Relaxed structures from a DFT study of the reaction N-Ta(NtBu)(NEt2)2* + H → N-Ta(NtBu)(NEt2)* + HNEt2 (ligand's removal by a hydrogen atom; following N-H* + Ta(NtBu)(NEt2)3 → N-Ta(NtBu)(NEt2)2* + HNEt2; the grafted Ta is bonded to one N of the surface) on θ-TaN(0001), with a full layer of NH in the places of the next N

They can include metastable forms and reference structures, such as a clean host or a free molecule. Learned potentials proposed many of the starting structures, and made any amorphous part.

A slab (C12H40N51Ta49, net moment 0.7 μB), relaxed in r2SCAN+rVV10 with the first 36 atoms held:
152
Lattice="10.1499 0 0 -5.0749 8.79 0 0 0 27.5" pbc="T T F"
Ta 0 0 6
Ta 5.075 0 6
Ta 2.537 1.465 6
Ta 7.612 1.465 6
Ta 0 2.93 6
Ta 5.075 2.93 6
Ta -2.537 4.395 6
Ta 2.537 4.395 6
Ta 0 5.86 6
Ta 5.075 5.86 6
Ta -2.537 7.325 6
Ta 2.537 7.325 6
N 3.383 0 7.44
N 8.458 0 7.44
N 0.846 1.465 7.44
N 5.921 1.465 7.44
N -1.692 2.93 7.44
N 3.383 2.93 7.44
N 0.846 4.395 7.44
N 5.921 4.395 7.44
N -1.692 5.86 7.44
N 3.383 5.86 7.44
N -4.229 7.325 7.44
N 0.846 7.325 7.44
Ta 0 0 8.88
Ta 5.075 0 8.88
Ta 2.537 1.465 8.88
Ta 7.612 1.465 8.88
Ta 0 2.93 8.88
Ta 5.075 2.93 8.88
Ta -2.537 4.395 8.88
Ta 2.537 4.395 8.88
Ta 0 5.86 8.88
Ta 5.075 5.86 8.88
Ta -2.537 7.325 8.88
Ta 2.537 7.325 8.88
N 3.383 0 10.313
N 8.459 0 10.314
N 0.846 1.465 10.314
N 5.921 1.465 10.314
N -1.692 2.93 10.314
N 3.383 2.93 10.314
N 0.846 4.395 10.314
N 5.921 4.396 10.315
N -1.693 5.859 10.314
N 3.383 5.86 10.314
N -4.229 7.325 10.315
N 0.846 7.325 10.313
Ta 0.001 0 11.769
Ta 2.537 1.464 11.77
Ta 7.612 1.465 11.768
Ta 0 2.932 11.768
Ta 5.076 2.93 11.767
Ta -2.537 4.396 11.774
Ta 2.537 4.396 11.769
Ta -0.001 5.861 11.77
Ta 5.077 5.861 11.77
Ta -2.536 7.324 11.772
Ta 2.537 7.325 11.769
Ta -0.002 8.787 11.768
N 0.85 1.467 13.174
N 5.921 1.464 13.168
N -1.695 2.94 13.178
N 3.38 2.927 13.172
N 0.844 4.399 13.172
N 5.931 4.395 13.178
N -1.694 5.858 13.18
N 3.383 5.864 13.175
N -4.225 7.324 13.175
N 0.843 7.321 13.173
N -1.695 8.787 13.176
N 3.383 8.786 13.172
Ta 2.537 1.466 14.642
Ta 7.597 1.461 14.628
Ta 5.08 2.912 14.623
Ta 0.007 2.951 14.63
Ta 2.524 4.398 14.638
Ta -0.012 5.862 14.645
Ta 5.088 5.875 14.635
Ta 2.538 7.327 14.64
Ta -5.063 8.778 14.636
Ta -0.003 8.785 14.634
Ta -2.531 4.406 14.667
Ta -2.532 7.318 14.653
N 3.382 0.014 15.868
N 8.472 0.014 15.863
N 0.829 1.468 15.866
N 5.923 1.468 15.858
N 3.392 2.947 15.865
N 8.47 2.897 15.86
N 0.853 4.395 15.861
N 5.889 4.383 15.861
N 3.389 5.85 15.868
N 0.855 7.328 15.855
N 5.91 7.328 15.866
N -1.688 5.866 15.959
H 8.498 0.023 16.874
H 0.808 1.461 16.877
H 5.965 1.526 16.865
H -1.594 2.82 16.861
H 3.418 2.969 16.877
H 0.785 4.364 16.869
H 5.753 4.35 16.858
H 3.361 5.843 16.881
H 0.738 7.302 16.859
H 5.9 7.26 16.876
H -1.655 8.743 16.878
Ta -1.683 5.936 17.967
H 1.619 8.686 17.971
H 4.47 1.184 18.109
H 1.582 2.99 18.131
H -4.909 8.615 18.216
H 4.79 5.487 18.39
H 7.678 3.21 18.628
H 6.045 4.29 18.636
N -0.718 7.317 18.579
H -1.014 2.26 18.751
N -0.739 4.362 18.802
N -3.447 6.253 18.914
C 5.654 5.237 19.026
C 1.478 8.334 18.994
C -1.503 3.166 19.143
H 1.088 5.297 19.062
H 1.915 7.336 19.072
C 4.471 0.91 19.166
C 1.454 3.187 19.198
H 4.25 7.532 19.197
C 5.12 8.191 19.217
C 0.576 4.412 19.443
C -0.011 8.296 19.369
H 3.442 0.959 19.527
H 2.443 3.357 19.629
H -2.917 8.14 19.576
H 7.1 0.208 19.669
H 5.058 1.651 19.719
H 1.05 2.284 19.662
C -3.765 7.468 19.672
H 9.964 0.217 19.908
H 4.53 4.074 20.444
C 5.155 4.969 20.444
H 0.473 4.559 20.529
C 8.399 2.994 20.639
H -3.858 7.228 20.74
H 7.672 2.2 20.821
H 4.552 5.793 20.831
C -0.132 7.914 20.853
H 0.326 6.939 21.027
H -2.133 3.923 21.066
H 5.986 4.803 21.131
H -1.182 7.854 21.145
H -0.834 2.732 21.17
H 0.366 8.653 21.488

A slab (C12H41N51Ta49, net moment 0.2 μB), relaxed in r2SCAN+rVV10 with the first 36 atoms held:
153
Lattice="10.1499 0 0 -5.0749 8.79 0 0 0 27.5" pbc="T T F"
Ta 0 0 6
Ta 5.075 0 6
Ta 2.537 1.465 6
Ta 7.612 1.465 6
Ta 0 2.93 6
Ta 5.075 2.93 6
Ta -2.537 4.395 6
Ta 2.537 4.395 6
Ta 0 5.86 6
Ta 5.075 5.86 6
Ta -2.537 7.325 6
Ta 2.537 7.325 6
N 3.383 0 7.44
N 8.458 0 7.44
N 0.846 1.465 7.44
N 5.921 1.465 7.44
N -1.692 2.93 7.44
N 3.383 2.93 7.44
N 0.846 4.395 7.44
N 5.921 4.395 7.44
N -1.692 5.86 7.44
N 3.383 5.86 7.44
N -4.229 7.325 7.44
N 0.846 7.325 7.44
Ta 0 0 8.88
Ta 5.075 0 8.88
Ta 2.537 1.465 8.88
Ta 7.612 1.465 8.88
Ta 0 2.93 8.88
Ta 5.075 2.93 8.88
Ta -2.537 4.395 8.88
Ta 2.537 4.395 8.88
Ta 0 5.86 8.88
Ta 5.075 5.86 8.88
Ta -2.537 7.325 8.88
Ta 2.537 7.325 8.88
N 3.384 0.002 10.315
N 8.458 0 10.315
N 0.846 1.464 10.315
N 5.921 1.466 10.316
N -1.691 2.929 10.314
N 3.383 2.93 10.316
N 0.846 4.394 10.315
N 5.92 4.395 10.315
N -1.691 5.861 10.313
N 3.382 5.859 10.315
N -4.23 7.325 10.315
N 0.847 7.326 10.315
Ta 2.536 1.465 11.772
Ta 7.613 1.464 11.769
Ta 0 2.93 11.768
Ta 5.075 2.931 11.768
Ta -2.536 4.396 11.768
Ta 2.537 4.395 11.772
Ta 0.001 5.86 11.768
Ta 5.075 5.861 11.768
Ta -2.537 7.326 11.768
Ta 2.539 7.324 11.772
Ta -5.075 8.789 11.769
Ta 0.001 8.789 11.767
N 3.38 -0.001 13.174
N 0.851 1.463 13.173
N 5.925 1.468 13.17
N -1.698 2.941 13.172
N 3.378 2.928 13.178
N 0.842 4.397 13.169
N 5.934 4.396 13.168
N -1.694 5.858 13.172
N 3.38 5.862 13.178
N -4.225 7.322 13.167
N 0.847 7.324 13.17
N 3.38 8.783 13.175
Ta 7.597 1.462 14.638
Ta 0.002 2.942 14.631
Ta 5.091 2.936 14.633
Ta -2.529 4.409 14.649
Ta 2.515 4.393 14.649
Ta 0.001 5.852 14.643
Ta 5.086 5.873 14.637
Ta -2.545 7.323 14.646
Ta 0.021 8.789 14.629
Ta 5.082 8.769 14.641
Ta 2.511 1.465 14.653
Ta 2.54 7.321 14.652
N 0.836 4.384 15.849
N 5.894 4.389 15.844
N 0.829 7.332 15.849
N 5.908 7.32 15.845
N 3.408 0.015 15.852
N 8.465 0.014 15.868
N 0.819 1.463 15.865
N 5.908 1.477 15.852
N 3.404 2.924 15.861
N 8.468 2.905 15.855
N 3.386 5.841 15.87
N -1.677 5.893 15.917
H 0.654 4.359 16.848
H 0.601 7.326 16.848
H 8.49 0.038 16.88
H 0.788 1.443 16.878
H 5.886 1.51 16.863
H 3.464 2.935 16.871
H -1.689 2.963 16.868
H 6.085 4.347 16.854
H 3.42 5.82 16.883
H 6.003 7.175 16.858
H -1.556 8.682 16.858
H 1.736 3.081 18.023
Ta -1.772 5.929 17.97
H 1.584 8.752 18.019
H 7.218 4.457 18.149
H 4.365 1.212 18.282
H 5.134 5.228 18.274
H -4.686 8.496 18.381
H 1.186 5.564 18.526
N -0.719 7.344 18.536
H -2.948 8.708 18.54
N -3.578 6.726 18.653
N -0.554 4.446 18.752
C -3.794 8.149 18.938
H -0.352 2.348 18.971
H 8.148 2.969 18.957
C 1.826 3.571 18.995
C 1.468 8.369 19.036
H 2.847 3.952 19.086
C 0.84 4.733 19.14
C 5.387 5.952 19.055
H 4.529 6.637 19.13
H 1.958 7.395 19.088
C 4.452 0.891 19.324
C -0.996 3.17 19.324
C -0.022 8.264 19.414
H 7.063 0.258 19.719
H 3.46 0.928 19.774
H 1.695 2.811 19.767
H 5.086 1.611 19.85
H 0.89 5.083 20.18
H 6.321 4.439 20.26
C 5.542 5.195 20.369
C -4.008 8.506 20.405
H 0.971 0.799 20.518
H 4.608 4.694 20.641
H 5.228 8.058 20.8
C -1.025 3.154 20.851
C -0.119 7.796 20.874
H 0.407 6.851 21.011
H -3.172 8.168 21.019
H 8.721 2.205 21.212
H -1.657 3.964 21.223
H 5.823 5.862 21.185
H -1.162 7.645 21.152
H -0.032 3.276 21.288
H 0.321 8.535 21.55

A slab (C12H41N51Ta49, net moment 0.4 μB), relaxed in r2SCAN+rVV10 with the first 36 atoms held:
153
Lattice="10.1499 0 0 -5.0749 8.79 0 0 0 27.5" pbc="T T F"
Ta 0 0 6
Ta 5.075 0 6
Ta 2.537 1.465 6
Ta 7.612 1.465 6
Ta 0 2.93 6
Ta 5.075 2.93 6
Ta -2.537 4.395 6
Ta 2.537 4.395 6
Ta 0 5.86 6
Ta 5.075 5.86 6
Ta -2.537 7.325 6
Ta 2.537 7.325 6
N 3.383 0 7.44
N 8.458 0 7.44
N 0.846 1.465 7.44
N 5.921 1.465 7.44
N -1.692 2.93 7.44
N 3.383 2.93 7.44
N 0.846 4.395 7.44
N 5.921 4.395 7.44
N -1.692 5.86 7.44
N 3.383 5.86 7.44
N -4.229 7.325 7.44
N 0.846 7.325 7.44
Ta 0 0 8.88
Ta 5.075 0 8.88
Ta 2.537 1.465 8.88
Ta 7.612 1.465 8.88
Ta 0 2.93 8.88
Ta 5.075 2.93 8.88
Ta -2.537 4.395 8.88
Ta 2.537 4.395 8.88
Ta 0 5.86 8.88
Ta 5.075 5.86 8.88
Ta -2.537 7.325 8.88
Ta 2.537 7.325 8.88
N 3.383 0 10.314
N 8.457 0 10.315
N 0.847 1.464 10.314
N 5.92 1.466 10.315
N -1.692 2.929 10.314
N 3.384 2.931 10.315
N 0.847 4.394 10.314
N 5.92 4.395 10.315
N -1.691 5.859 10.313
N 3.383 5.861 10.315
N -4.229 7.325 10.315
N 0.846 7.326 10.315
Ta 5.075 0.001 11.769
Ta 10.148 0 11.767
Ta 2.539 1.467 11.767
Ta 7.611 1.466 11.772
Ta 0 2.93 11.766
Ta 5.076 2.931 11.771
Ta -2.537 4.393 11.768
Ta 2.537 4.397 11.772
Ta 0.001 5.859 11.768
Ta 5.074 5.86 11.768
Ta -2.536 7.323 11.768
Ta 2.536 7.325 11.771
N 8.454 0.005 13.175
N 0.847 1.464 13.166
N 5.924 1.469 13.177
N 3.381 2.937 13.175
N 8.456 2.926 13.173
N 0.85 4.395 13.173
N 5.925 4.399 13.169
N -1.693 5.862 13.169
N 3.379 5.859 13.177
N -4.217 7.321 13.172
N 0.84 7.323 13.169
N -1.694 8.778 13.171
Ta 10.139 0.011 14.63
Ta 2.534 1.481 14.629
Ta 0.011 2.912 14.628
Ta 5.088 2.955 14.649
Ta 7.605 4.394 14.645
Ta 0.004 5.866 14.645
Ta 5.084 5.851 14.634
Ta 2.509 7.326 14.65
Ta 0.003 8.778 14.634
Ta 7.604 1.466 14.653
Ta 2.541 4.404 14.654
Ta -2.52 7.295 14.652
N 3.376 0.025 15.846
N 0.862 1.439 15.848
N 5.901 7.343 15.847
N 5.895 1.468 15.871
N -1.671 2.935 15.854
N 3.385 2.913 15.861
N 0.831 4.38 15.853
N 5.915 4.411 15.853
N -1.675 5.832 15.911
N 3.395 5.885 15.871
N 0.834 7.338 15.853
N 3.399 8.78 15.86
H 0.889 1.391 16.858
H 5.843 1.466 16.884
H 3.371 2.826 16.868
H -1.559 3.103 16.856
H 0.63 4.367 16.855
H 5.978 4.605 16.856
H 3.424 5.925 16.884
H -4.134 7.364 16.86
H 0.633 7.377 16.856
H -1.777 8.729 16.859
H 3.483 8.751 16.868
Ta -1.686 5.849 17.959
H -0.754 1.642 18.147
H 4.37 3.856 18.147
H 2.1 8.385 18.143
H 1.497 2.944 18.151
H -2.62 7.464 18.164
H 6.871 3.246 18.36
H 1.364 5.922 18.374
N -0.801 4.321 18.518
N 6.613 5.283 18.71
N -0.269 7.172 18.704
H 3.588 0.061 18.893
H 5.781 7.179 18.93
H 5.31 0.401 19.034
H 4.762 2.401 19.075
C 4.858 3.489 19.052
C 6.336 3.878 19.07
H 4.619 5.862 19.064
C 1.083 6.709 19.076
H 3.151 7.325 19.092
C 2.163 7.789 19.056
C -0.866 1.951 19.19
C 1.282 3.192 19.195
C 5.636 6.178 19.333
C -0.552 8.476 19.307
H 8.22 1.958 19.426
C -0.235 3.337 19.417
H 1.807 4.116 19.436
H -0.383 1.199 19.822
H 1.69 2.396 19.825
H 4.308 3.88 19.909
H 2.095 8.471 19.905
H 6.746 3.639 20.061
H 1.077 6.242 20.07
C -0.678 8.44 20.827
C -0.479 3.755 20.876
C 5.743 6.247 20.853
H -1.549 3.841 21.071
H -0.021 4.725 21.074
H -3.418 6.61 21.14
H -1.5 7.782 21.117
H 4.193 0.65 21.218
H 5.595 5.272 21.321
H 4.993 6.93 21.259
H 0.232 8.073 21.307
H -0.057 3.023 21.571

A slab (C12H41N51Ta49, net moment 1 μB), relaxed in r2SCAN+rVV10 with the first 36 atoms held:
153
Lattice="10.1499 0 0 -5.0749 8.79 0 0 0 27.5" pbc="T T F"
Ta 0 0 6
Ta 5.075 0 6
Ta 2.537 1.465 6
Ta 7.612 1.465 6
Ta 0 2.93 6
Ta 5.075 2.93 6
Ta -2.537 4.395 6
Ta 2.537 4.395 6
Ta 0 5.86 6
Ta 5.075 5.86 6
Ta -2.537 7.325 6
Ta 2.537 7.325 6
N 3.383 0 7.44
N 8.458 0 7.44
N 0.846 1.465 7.44
N 5.921 1.465 7.44
N -1.692 2.93 7.44
N 3.383 2.93 7.44
N 0.846 4.395 7.44
N 5.921 4.395 7.44
N -1.692 5.86 7.44
N 3.383 5.86 7.44
N -4.229 7.325 7.44
N 0.846 7.325 7.44
Ta 0 0 8.88
Ta 5.075 0 8.88
Ta 2.537 1.465 8.88
Ta 7.612 1.465 8.88
Ta 0 2.93 8.88
Ta 5.075 2.93 8.88
Ta -2.537 4.395 8.88
Ta 2.537 4.395 8.88
Ta 0 5.86 8.88
Ta 5.075 5.86 8.88
Ta -2.537 7.325 8.88
Ta 2.537 7.325 8.88
N 3.384 0.002 10.315
N 8.459 0 10.316
N 0.846 1.463 10.315
N 5.92 1.466 10.316
N 3.383 2.93 10.316
N 8.457 2.928 10.313
N 0.847 4.394 10.312
N 5.918 4.395 10.315
N -1.692 5.86 10.312
N 3.384 5.86 10.315
N -4.23 7.325 10.316
N 0.848 7.327 10.314
Ta 2.536 1.464 11.771
Ta 7.611 1.463 11.769
Ta -0.002 2.931 11.761
Ta 5.074 2.931 11.769
Ta -2.538 4.396 11.769
Ta 2.537 4.397 11.769
Ta 0.001 5.862 11.765
Ta 5.076 5.861 11.771
Ta -2.536 7.326 11.77
Ta 2.54 7.324 11.773
Ta -5.074 8.788 11.772
Ta 0 8.787 11.771
N 0.85 1.466 13.17
N 5.923 1.464 13.171
N 3.374 2.929 13.178
N 8.448 2.94 13.167
N 0.842 4.398 13.155
N 5.929 4.397 13.176
N -1.691 5.858 13.17
N 3.383 5.861 13.178
N -4.219 7.324 13.172
N 0.846 7.321 13.172
N -1.691 8.785 13.177
N 3.383 8.787 13.177
Ta 2.514 1.467 14.646
Ta 7.59 1.453 14.635
Ta 5.079 2.931 14.63
Ta -0.003 2.952 14.612
Ta -0.003 5.858 14.638
Ta 5.094 5.883 14.641
Ta -2.518 7.314 14.647
Ta 0.013 8.765 14.646
Ta -2.529 4.412 14.657
Ta 2.513 4.399 14.652
Ta 2.547 7.32 14.651
Ta 5.085 8.77 14.652
N 0.814 1.479 15.85
N 8.462 2.894 15.839
N 0.849 4.371 15.83
N 5.89 4.385 15.85
N 3.395 0.029 15.865
N 8.465 0.019 15.871
N 5.898 1.48 15.854
N 3.394 2.927 15.864
N 3.4 5.838 15.871
N -1.682 5.854 15.913
N -4.221 7.327 15.858
N 0.859 7.329 15.862
H 0.533 4.335 16.844
H 8.476 0.07 16.883
H 5.88 1.533 16.864
H 0.752 1.602 16.852
H -1.689 2.939 16.853
H 3.405 2.928 16.878
H 5.859 4.343 16.859
H 3.408 5.799 16.884
H -4.016 7.238 16.858
H 0.736 7.234 16.871
H -1.698 8.78 16.88
H 1.489 0.476 17.994
H -0.275 4.324 17.955
Ta -1.625 5.681 17.99
H 6.318 0.107 18.096
H 4.651 7.467 18.245
H -1.05 2.466 18.541
H 5.807 3.06 18.523
H 2.12 6.577 18.626
N -2.876 6.871 18.626
H 5.757 4.812 18.722
H 1.362 4.992 18.693
N 7.666 4.003 18.802
N 0.016 6.572 18.843
C 1.568 0.393 19.076
C 6.238 3.906 19.093
C 1.335 5.988 19.13
C 6.115 0.064 19.169
H -1.028 8.329 19.157
C 8.381 2.817 19.291
C 4.956 7.368 19.291
H 2.551 0.763 19.376
H 7.664 2.007 19.439
H 0.816 1.034 19.543
H 5.824 1.06 19.506
C -3.701 7.707 19.468
C -0.092 7.888 19.481
H 4.744 6.349 19.619
H 1.975 8.596 19.669
H 4.34 8.045 19.892
H -0.16 3.73 20.383
C -0.998 3.061 20.582
C 5.851 3.719 20.558
C 1.684 5.896 20.615
H -0.159 7.78 20.574
H 4.762 3.684 20.65
H 2.591 5.301 20.743
C -3.338 7.533 20.949
H -0.605 2.124 20.989
H 6.247 2.791 20.974
H 1.871 6.871 21.068
H -2.295 7.796 21.121
H 6.221 4.544 21.166
H 0.88 5.416 21.175
H -1.632 3.526 21.339
H -3.483 6.499 21.258
H -3.965 8.173 21.577

A slab (C8H30N50Ta49, net moment 0.3 μB), relaxed in r2SCAN+rVV10 with the first 36 atoms held:
137
Lattice="10.1499 0 0 -5.0749 8.79 0 0 0 27.5" pbc="T T F"
Ta 0 0 6
Ta 5.075 0 6
Ta 2.537 1.465 6
Ta 7.612 1.465 6
Ta 0 2.93 6
Ta 5.075 2.93 6
Ta -2.537 4.395 6
Ta 2.537 4.395 6
Ta 0 5.86 6
Ta 5.075 5.86 6
Ta -2.537 7.325 6
Ta 2.537 7.325 6
N 3.383 0 7.44
N 8.458 0 7.44
N 0.846 1.465 7.44
N 5.921 1.465 7.44
N -1.692 2.93 7.44
N 3.383 2.93 7.44
N 0.846 4.395 7.44
N 5.921 4.395 7.44
N -1.692 5.86 7.44
N 3.383 5.86 7.44
N -4.229 7.325 7.44
N 0.846 7.325 7.44
Ta 0 0 8.88
Ta 5.075 0 8.88
Ta 2.537 1.465 8.88
Ta 7.612 1.465 8.88
Ta 0 2.93 8.88
Ta 5.075 2.93 8.88
Ta -2.537 4.395 8.88
Ta 2.537 4.395 8.88
Ta 0 5.86 8.88
Ta 5.075 5.86 8.88
Ta -2.537 7.325 8.88
Ta 2.537 7.325 8.88
N 3.384 0.001 10.313
N 0.846 1.465 10.314
N 5.922 1.465 10.313
N -1.69 2.929 10.314
N 3.383 2.931 10.315
N 0.847 4.395 10.315
N 5.92 4.396 10.313
N -1.691 5.86 10.311
N 3.382 5.86 10.317
N 0.847 7.324 10.315
N 5.919 7.324 10.312
N 3.383 8.789 10.316
Ta 0.001 0 11.77
Ta 2.536 1.464 11.769
Ta 7.613 1.468 11.769
Ta 0.001 2.932 11.772
Ta 5.076 2.931 11.77
Ta -2.539 4.396 11.764
Ta 2.538 4.393 11.774
Ta 0 5.86 11.771
Ta 5.075 5.86 11.773
Ta -2.54 7.324 11.76
Ta 2.54 7.325 11.773
Ta 0.001 8.789 11.767
N 8.466 0.003 13.182
N 0.841 1.461 13.181
N 5.918 1.47 13.175
N -1.694 2.937 13.174
N 3.387 2.925 13.182
N 0.844 4.397 13.184
N 5.917 4.402 13.177
N -1.695 5.859 13.157
N 3.395 5.86 13.192
N 0.844 7.322 13.181
N 5.914 7.318 13.172
N -1.691 8.786 13.167
Ta 5.056 0 14.633
Ta 2.539 1.449 14.645
Ta 7.624 1.488 14.638
Ta -0.008 2.931 14.646
Ta 5.08 2.937 14.632
Ta -2.533 4.397 14.631
Ta 2.552 4.378 14.648
Ta -2.535 7.331 14.616
Ta 2.557 7.329 14.648
Ta -5.072 8.787 14.637
Ta -0.035 5.863 14.654
Ta 5.061 5.859 14.665
N 3.393 0.002 15.852
N 8.454 0.001 15.874
N 0.848 1.466 15.88
N 5.935 1.451 15.86
N 3.391 2.927 15.878
N 8.459 2.927 15.866
N 0.859 4.402 15.871
N -1.651 5.865 15.928
N 3.351 5.859 15.884
N 0.86 7.332 15.864
N 5.965 4.448 15.975
N -4.174 7.264 16.031
H -4.432 7.982 16.719
H 5.711 3.866 16.77
H 8.394 0.019 16.885
H 5.931 1.351 16.868
H 0.836 1.531 16.89
H 3.35 2.919 16.889
H 8.382 2.995 16.875
H 0.847 4.447 16.882
H 3.293 5.886 16.893
H 0.817 7.315 16.876
H -1.73 8.613 16.852
Ta -3.011 6.003 17.314
H 2.445 1.224 18.244
H 6.065 2.686 18.168
H -0.408 3.236 18.434
H 4.457 4.641 18.351
H 4.713 0.188 18.482
N -2.486 7.306 18.463
N 7.198 4.424 18.654
C 6.168 3.444 18.961
H 1.063 0.592 19.164
C 2.138 0.791 19.2
C 4.803 4.077 19.224
H 8.683 2.226 19.427
C -0.916 3.171 19.401
H 4.048 3.317 19.446
H -1.26 5.287 19.504
C -2.169 8.274 19.467
C -0.66 8.573 19.454
C -1.844 4.37 19.604
H -0.094 7.654 19.629
H 6.46 2.872 19.85
H 2.323 1.525 19.989
H 4.864 4.771 20.065
H 4.682 0.509 20.227
H -0.153 3.131 20.183
H -2.231 4.352 20.637
H -3.636 7.503 20.861
C -2.571 7.744 20.852
H -2.016 6.835 21.087
H -2.372 8.485 21.631

A slab (C8H30N50Ta49, net moment 1.2 μB), relaxed in r2SCAN+rVV10 with the first 36 atoms held:
137
Lattice="10.1499 0 0 -5.0749 8.79 0 0 0 27.5" pbc="T T F"
Ta 0 0 6
Ta 5.075 0 6
Ta 2.537 1.465 6
Ta 7.612 1.465 6
Ta 0 2.93 6
Ta 5.075 2.93 6
Ta -2.537 4.395 6
Ta 2.537 4.395 6
Ta 0 5.86 6
Ta 5.075 5.86 6
Ta -2.537 7.325 6
Ta 2.537 7.325 6
N 3.383 0 7.44
N 8.458 0 7.44
N 0.846 1.465 7.44
N 5.921 1.465 7.44
N -1.692 2.93 7.44
N 3.383 2.93 7.44
N 0.846 4.395 7.44
N 5.921 4.395 7.44
N -1.692 5.86 7.44
N 3.383 5.86 7.44
N -4.229 7.325 7.44
N 0.846 7.325 7.44
Ta 0 0 8.88
Ta 5.075 0 8.88
Ta 2.537 1.465 8.88
Ta 7.612 1.465 8.88
Ta 0 2.93 8.88
Ta 5.075 2.93 8.88
Ta -2.537 4.395 8.88
Ta 2.537 4.395 8.88
Ta 0 5.86 8.88
Ta 5.075 5.86 8.88
Ta -2.537 7.325 8.88
Ta 2.537 7.325 8.88
N 3.382 0.001 10.315
N 8.459 0 10.315
N 0.846 1.464 10.317
N 5.92 1.466 10.313
N -1.69 2.93 10.313
N 3.382 2.929 10.315
N 0.846 4.393 10.312
N 5.919 4.396 10.314
N -1.692 5.861 10.311
N 3.383 5.86 10.314
N -4.229 7.326 10.315
N 0.847 7.326 10.313
Ta 5.074 0 11.767
Ta 10.148 0 11.775
Ta 2.536 1.467 11.773
Ta 7.613 1.466 11.77
Ta 0 2.93 11.773
Ta 5.077 2.932 11.769
Ta -2.536 4.394 11.764
Ta 2.536 4.396 11.77
Ta 0.001 5.858 11.76
Ta 5.076 5.862 11.772
Ta -2.538 7.325 11.771
Ta 2.538 7.324 11.769
N 8.452 0.001 13.181
N 0.84 1.476 13.193
N 5.926 1.465 13.175
N -1.684 2.931 13.178
N 3.382 2.938 13.182
N 0.843 4.386 13.172
N 5.928 4.397 13.174
N -1.691 5.857 13.157
N 3.382 5.854 13.181
N -4.227 7.324 13.183
N 0.841 7.324 13.167
N -1.692 8.788 13.18
Ta 10.126 0.002 14.649
Ta 2.532 1.485 14.648
Ta 7.616 1.472 14.632
Ta 5.087 2.952 14.638
Ta -2.538 4.4 14.63
Ta 2.533 4.396 14.637
Ta 0.004 5.866 14.616
Ta 5.078 5.857 14.646
Ta 2.526 7.319 14.644
Ta 0.009 8.774 14.634
Ta 0.006 2.916 14.665
Ta -2.516 7.294 14.653
N 3.38 0.014 15.862
N 8.45 0.008 15.878
N 0.862 1.435 15.884
N 5.903 1.472 15.859
N 3.384 2.928 15.874
N 5.917 4.394 15.866
N -1.708 5.897 15.928
N 3.381 5.86 15.881
N -4.225 7.34 15.871
N 0.843 7.335 15.852
N -1.669 2.995 15.974
N 0.764 4.412 16.032
H 1.518 4.549 16.717
H 8.099 2.486 16.767
H 0.916 1.4 16.894
H 5.823 1.421 16.867
H 3.428 2.889 16.885
H 6.016 4.358 16.875
H 3.441 5.881 16.891
H 0.711 7.205 16.852
H -4.175 7.351 16.883
H -1.692 8.754 16.874
H 3.388 8.762 16.89
Ta -0.907 4.788 17.315
H 6.928 2.176 18.186
H 2.365 7.141 18.243
H -0.716 1.8 18.333
H 5.524 5.621 18.441
N -0.046 5.898 18.463
H 0.318 8.573 18.48
N -2.3 4.042 18.654
C 7.538 2.655 18.969
C 8.785 1.808 19.216
H 2.517 5.629 19.162
C 2.146 6.658 19.199
H 8.523 0.77 19.441
H 5.206 4.194 19.438
C 5.735 5.152 19.407
H -2.421 5.942 19.495
C 0.631 6.66 19.466
C 0.125 8.113 19.454
C 7.24 4.97 19.602
H -0.953 8.137 19.634
H 6.91 2.616 19.867
H -0.79 2.217 20.049
H 2.687 7.187 19.988
H 5.314 5.788 20.191
H 0.62 8.712 20.224
H 7.43 4.635 20.636
H 0.71 5.005 20.861
C 0.376 6.045 20.852
H -0.689 6.061 21.085
H 0.913 6.593 21.631
